First-principles data

We ran MACE-MPA-0 (machine-learned potential) on a neutral N vacancy (V$_{N}$) (next to 1 Na, 2 Sc and 4 Zn) in monoclinic Zn$_{4}$ScNaN$_{4}$ (#10) (30-atom cell, μ$_{i}$ = μ$_{i}$(pure element)) and found that its formation energy is 1.51 eV.

When neutral antisite Al on the Hf sublattice (Al$_{Hf}$) (next to 1 C and 1 N) in monoclinic Al$_{2}$Hf$_{6}$CN (#12) (30-atom cell, μ$_{i}$ = μ$_{i}$(pure element)) is calculated with DFT (r2SCAN), the formation energy is 1.73 eV.

We ran MACE-MPA-0 (machine-learned potential) on a neutral Ga-on-Al antisite in In2GaAlO6 (R3) (40-atom cell, from the pure elements) and found that its formation energy is 2.85 eV.

When neutral O at an interstitial site (O$_{i}$) in cubic RuGe (#221) (supercell size: 32 atoms, chemical potential limit: Ru-rich) is calculated with DFT (LDA) (remark: doubtful: it includes the strain energy of another functional's geometry), the formation energy is 0.65 eV.

We ran AM05 on a neutral O vacancy (Vac$_{O}$) in vanadium dioxide(R) (supercell size: 24 atoms, chemical potential limit: O-rich) (remark: doubtful: it includes the strain energy of another functional's geometry) and found that its formation energy is 3.92 eV.

When a neutral Sb vacancy (V$_{Sb}$) (next to 1 Se and 5 Te) in a sheet of Bi$_{2}$Sb$_{2}$Se$_{3}$Te$_{3}$ (20-atom cell, μ$_{i}$ = μ$_{i}$(pure element)) is calculated with revTPSS (remark: doubtful: it includes the strain energy of another functional's geometry), the formation energy is 1.68 eV.

We ran DFT (LDA) on neutral H at an interstitial site (H$_{i}$) in rock-salt lanthanum antimonide (supercell size: 32 atoms, chemical potential limit: Sb-rich) (remark: doubtful: it includes the strain energy of another functional's geometry) and found that its formation energy is 0.44 eV.

When neutral antisite Th on the Na sublattice (Th$_{Na}$) in hexagonal ThNa$_{2}$F$_{6}$ (#189) (27-atom cell, μ$_{i}$ = μ$_{i}$(pure element)) is calculated with DFT (r2SCAN), the formation energy is 3.47 eV.

When a neutral Li vacancy (V$_{Li}$) in cubic GaBaLi$_{3}$Te$_{4}$ (#215) (36-atom cell, μ$_{i}$ = μ$_{i}$(pure element)) is calculated with SevenNet-0 (machine-learned potential), the formation energy is 0.21 eV.

When neutral antisite Se on the S sublattice (Se$_{S}$) in trigonal GaIn$_{3}$Se$_{3}$S (#156) (32-atom cell, μ$_{i}$ = μ$_{i}$(pure element)) is calculated with PBE+D3(BJ), the formation energy is 0.25 eV.

We ran PET-OMat-S (machine-learned potential) on a neutral Fe vacancy (V$_{Fe}$) in orthorhombic NiFe$_{2}$ (#71) (supercell size: 27 atoms, chemical potential limit: Fe-rich) and found that its formation energy is 1.60 eV.

We ran DFT-PBE on a neutral O vacancy (V$_{O}$) (site 7 of 7) in monoclinic Ti$_{2}$La$_{2}$SiO$_{9}$ (#12) (28-atom cell, μ$_{i}$ = μ$_{i}$(pure element)) (remark: doubtful: it includes the strain energy of another functional's geometry) and found that its formation energy is 5.61 eV.